SF6 on bare beta-Si3N4(0001), undissociated, 0.67 molecules/nm² | r2SCAN+rVV10 (remark: the surface is metastable, as it has a lower form; at best metastable, as a reacted form is lower in r2SCAN+rVV10) | shortest F-Si bond length between adsorbate and surface: 1.92 Å | maximum change in S–F bond length upon adsorption: 0.147 Å